DFT results

compound	symmetry	system	theory	remark	result
theta-Al<sub>2</sub>O<sub>3</sub>	-	nitrogen incorporated on the oxygen sublattice adjacent to interstitial hydrogen, in its lowest form at each charge	HSE06	the pair may not be bound; its two charges lie on unlike sites or axes; not checked against measurements	CTL (0/-2) referenced to the valence band edge, cell volume changed hydrostatically by -1.5% 5.863 eV; CTL (0/-2) referenced to the valence band edge, cell volume changed hydrostatically by +1.5% 5.744 eV; thermodynamic transition level ε(0/-2) relative to the valence band maximum under -2% biaxial strain in the (001) plane 5.878 eV; thermodynamic transition level ε(0/-2) relative to the valence band maximum under +2% biaxial strain in the (001) plane 5.719 eV; thermodynamic transition level ε(0/-2) relative to the valence band maximum, uniaxial stress along [100] giving -1% strain 5.815 eV; thermodynamic transition level ε(0/-2) relative to the valence band maximum, uniaxial stress along [100] giving +1% strain 5.793 eV
β-Si<sub>3</sub>N<sub>4</sub>	No. 176	aluminum incorporated on the silicon sublattice adjacent to magnesium incorporated on the silicon sublattice, in its lowest form at each charge	HSE06	the supercell may bias an open shell's anisotropy; not checked against measurements	CTL (0/-1) referenced to the valence band edge, cell volume changed hydrostatically by -1.5% 0.529 eV; CTL (0/-1) referenced to the valence band edge, cell volume changed hydrostatically by +1.5% 0.527 eV; thermodynamic transition level ε(0/-1) relative to the valence band maximum under -2% biaxial strain in the (001) plane 0.548 eV; thermodynamic transition level ε(0/-1) relative to the valence band maximum under +2% biaxial strain in the (001) plane 0.518 eV; ε(0/-1) − E<sub>VBM</sub> for the lowest-energy orientation under [100] uniaxial stress at -1% strain 0.549 eV; ε(0/-1) − E<sub>VBM</sub> for the lowest-energy orientation under [100] uniaxial stress at +1% strain 0.568 eV
AlN	-	hafnium incorporated on the aluminum sublattice adjacent to a nitrogen vacancy, in its lowest form at each charge	HSE06	not checked against measurements	CTL (+1/0) referenced to the valence band edge, cell volume changed hydrostatically by -1.5% 3.366 eV; CTL (+1/0) referenced to the valence band edge, cell volume changed hydrostatically by +1.5% 3.348 eV; thermodynamic transition level ε(+1/0) relative to the valence band maximum under -2% biaxial strain in the (001) plane 3.449 eV; thermodynamic transition level ε(+1/0) relative to the valence band maximum under +2% biaxial strain in the (001) plane 3.253 eV; ε(+1/0) − E<sub>VBM</sub> for the lowest-energy orientation under [100] uniaxial stress at -1% strain 3.380 eV; ε(+1/0) − E<sub>VBM</sub> for the lowest-energy orientation under [100] uniaxial stress at +1% strain 3.339 eV
beta-Ga2O3	C2/m	Li on Ga's site next to S on O's site, in its lowest form at each charge	HSE06	not checked against measurements	CTL (0/-2) referenced to the valence band edge, cell volume changed hydrostatically by -1.5% 2.560 eV; CTL (0/-2) referenced to the valence band edge, cell volume changed hydrostatically by +1.5% 2.516 eV; thermodynamic transition level ε(0/-2) relative to the valence band maximum under -2% biaxial strain in the (001) plane 2.572 eV; thermodynamic transition level ε(0/-2) relative to the valence band maximum under +2% biaxial strain in the (001) plane 2.417 eV; thermodynamic transition level ε(0/-2) relative to the valence band maximum, uniaxial stress along [100] giving +1% strain 2.562 eV
Si	-	gold on a lattice site adjacent to selenium on a lattice site, in its lowest form at each charge	HSE06	-	CTL (0/-1) referenced to the valence band edge, cell volume changed hydrostatically by -1.5% 0.977 eV; CTL (0/-1) referenced to the valence band edge, cell volume changed hydrostatically by +1.5% 0.985 eV; ε(0/-1) − E<sub>VBM</sub> for the lowest-energy orientation under [110] uniaxial stress at -1% strain 0.958 eV; ε(0/-1) − E<sub>VBM</sub> for the lowest-energy orientation under [110] uniaxial stress at +1% strain 0.981 eV
hexagonal La<sub>2</sub>O<sub>3</sub>	No. 164	fluorine incorporated on the oxygen sublattice adjacent to hafnium incorporated on the lanthanum sublattice, in its lowest form at each charge	HSE06	the supercell may bias an open shell's anisotropy; unreliable, as a carrier is only weakly bound; not checked against measurements	CTL (+2/+1) referenced to the valence band edge, cell volume changed hydrostatically by -1.5% 4.731 eV; CTL (+2/+1) referenced to the valence band edge, cell volume changed hydrostatically by +1.5% 4.652 eV; thermodynamic transition level ε(+2/+1) relative to the valence band maximum under -2% biaxial strain in the (001) plane 4.723 eV; thermodynamic transition level ε(+2/+1) relative to the valence band maximum under +2% biaxial strain in the (001) plane 4.581 eV; ε(+2/+1) − E<sub>VBM</sub> for the lowest-energy orientation under [100] uniaxial stress at -1% strain 4.665 eV; ε(+2/+1) − E<sub>VBM</sub> for the lowest-energy orientation under [100] uniaxial stress at +1% strain 4.638 eV
fluorite CaF<sub>2</sub>	-	lanthanum incorporated on the calcium sublattice adjacent to a fluorine vacancy, in its lowest form at each charge	HSE06	the supercell may bias an open shell's anisotropy; not checked against measurements	CTL (+1/0) referenced to the valence band edge, cell volume changed hydrostatically by -1.5% 7.711 eV; CTL (+1/0) referenced to the valence band edge, cell volume changed hydrostatically by +1.5% 7.655 eV; E<sub>v</sub>-referenced +1/0 charge-state transition energy at -2% biaxial strain in the (001) plane, most favourable orientation 7.676 eV; E<sub>v</sub>-referenced +1/0 charge-state transition energy at +2% biaxial strain in the (001) plane, most favourable orientation 7.516 eV; ε(+1/0) − E<sub>VBM</sub> for the lowest-energy orientation under [110] uniaxial stress at -1% strain 7.685 eV; ε(+1/0) − E<sub>VBM</sub> for the lowest-energy orientation under [110] uniaxial stress at +1% strain 7.663 eV
quartz (SiO<sub>2</sub>)	No. 154	boron incorporated on the silicon sublattice adjacent to tin incorporated on the silicon sublattice, in its lowest form at each charge	HSE06	the supercell may bias an open shell's anisotropy; not checked against measurements	CTL (0/-1) referenced to the valence band edge, cell volume changed hydrostatically by -1.5% 1.957 eV; CTL (0/-1) referenced to the valence band edge, cell volume changed hydrostatically by +1.5% 1.958 eV; thermodynamic transition level ε(0/-1) relative to the valence band maximum under -2% biaxial strain in the (001) plane 2.022 eV; thermodynamic transition level ε(0/-1) relative to the valence band maximum under +2% biaxial strain in the (001) plane 1.883 eV; ε(0/-1) − E<sub>VBM</sub> for the lowest-energy orientation under [100] uniaxial stress at -1% strain 1.969 eV; ε(0/-1) − E<sub>VBM</sub> for the lowest-energy orientation under [100] uniaxial stress at +1% strain 1.936 eV
monoclinic ZrO<sub>2</sub>	No. 14	chlorine incorporated on the oxygen sublattice adjacent to strontium incorporated on the zirconium sublattice, in its lowest form at each charge	HSE06	the supercell may bias an open shell's anisotropy; unreliable, as a carrier is only weakly bound; not checked against measurements	CTL (-1/-2) referenced to the valence band edge, cell volume changed hydrostatically by -1.5% 5.124 eV; CTL (-1/-2) referenced to the valence band edge, cell volume changed hydrostatically by +1.5% 5.042 eV; thermodynamic transition level ε(-1/-2) relative to the valence band maximum under -2% biaxial strain in the (001) plane 5.184 eV; thermodynamic transition level ε(-1/-2) relative to the valence band maximum under +2% biaxial strain in the (001) plane 5.013 eV; thermodynamic transition level ε(-1/-2) relative to the valence band maximum, uniaxial stress along [100] giving -1% strain 5.116 eV; thermodynamic transition level ε(-1/-2) relative to the valence band maximum, uniaxial stress along [100] giving +1% strain 5.033 eV